DFT results

With PBE0-D3(BJ)//ωB97X-D3(BJ), we obtain for the gas-phase electron-impact dissociative ionization e + GaCl(AsH<sub>3</sub>) → Ga(AsH<sub>3</sub>)⁺ + Cl + 2e (remark: not checked against measurements) a thermochemical reaction threshold ΔE(0 K) of 10.08 eV.
Calculations on the reaction SnH<sub>3</sub>(NiPr<sub>2</sub>)(g) + e⁻ → SnH<sub>2</sub>(NiPr<sub>2</sub>)(g) + H⁻(g) with ωB97M-V//ωB97X-D3(BJ) (remark: not checked against measurements) yield a thermochemical reaction threshold ΔE(0 K) of 2.25 eV.
With PBE0-D3(BJ)//ωB97X-D3(BJ), we obtain for the gas-phase dissociative electron attachment e⁻ + ZnEt(NHMe) → Zn(NHMe)⁻ + C2H5 (remark: not checked against measurements) a thermochemical reaction threshold ΔE(0 K) of 1.66 eV.
With CCSD(T)//ωB97X-D3(BJ), we obtain for the gas-phase ion-pair formation e⁻ + SiHMe(OEt)2 → SiHMe(OEt)⁺ + OEt⁻ + e⁻ (remark: not checked against measurements) a thermochemical reaction threshold ΔE(0 K) of 9.88 eV.
With PBE0-D3(BJ)//ωB97X-D3(BJ), we obtain for the gas-phase electron-impact dissociative ionization e + SnH<sub>3</sub>(SH) → SnH<sub>2</sub>(SH)⁺ + H + 2e (remark: not checked against measurements) a thermochemical reaction threshold ΔE(0 K) of 10.27 eV.
With PBE0-D3(BJ)//ωB97X-D3(BJ), we obtain for the gas-phase dissociative ionization e⁻ + PGMEA → CH3OCH2C(CH3)OC(O)CH3 + H⁺ + 2 e⁻ (parent molecule: 1-methoxy-2-propyl acetate) a thermochemical reaction threshold ΔE(0 K) of 17.60 eV.
With ωB97M-V//ωB97X-D3(BJ), we obtain for the gas-phase ion-pair formation e⁻ + SnCl(NMe2)2 → Sn(NMe2)2⁺ + Cl⁻ + e⁻ (remark: not checked against measurements) a thermochemical reaction threshold ΔE(0 K) of 5.79 eV.
Calculations on the gas-phase ion-pair formation e⁻ + 4-ClC6H4NH2 → C6H4Cl⁺ (SMILES Clc1cc[c]cc1) + NH2⁻ + e⁻ (parent molecule: 4-chloroaniline) with ωB97M-V//ωB97X-D3(BJ) (remark: not checked against measurements) yield a thermochemical reaction threshold ΔE(0 K) of 12.20 eV.
With ωB97M-V//ωB97X-D3(BJ), we obtain for the gas-phase dissociative ionization e⁻ + C4F10 → n-C3F7 + CF3⁺ + 2 e⁻ (parent molecule: decafluorobutane) a thermochemical reaction threshold ΔE(0 K) of 12.84 eV.
With PBE0-D3(BJ)//ωB97X-D3(BJ), we obtain for the gas-phase dissociative electron attachment e⁻ + ZnMe(dmae) → ZnMe + dmae⁻ (dmae: 2-dimethylaminoethoxo) (remark: not checked against measurements) a thermochemical reaction threshold ΔE(0 K) of 2.36 eV.
Calculations on the gas-phase ion-pair formation e⁻ + V(OiPr) → V⁺ + OiPr⁻ + e⁻ with PBE0-D3(BJ)//ωB97X-D3(BJ) (remark: not checked against measurements) yield a thermochemical reaction threshold ΔE(0 K) of 8.94 eV.
With ωB97M-V//ωB97X-D3(BJ), we obtain for the gas-phase dissociative ionization e⁻ + Nb(NtBu)Cl → NbCl⁺ + NtBu + 2 e⁻ (remark: not checked against measurements) a thermochemical reaction threshold ΔE(0 K) of 12.47 eV.